Calculated properties

r2SCAN meta-GGA gives ThZr(CN2)N2 (P3m1) a volumetric mass density of 6.36 g/cm^3, an E_compound − E_competing phases of 6 meV atom⁻¹ and a cohesive energy per atom of 6.78 eV per atom. r2SCAN meta-GGA predicts that CuSiTh (P63/mmc, No. 194) has a volumetric mass density of 8.85 g/cm^3, an E_compound − E_competing phases of -58 meV atom⁻¹, a cohesive energy per atom of 5.52 eV per atom and a N(EF) of 0.80 per eV per atom.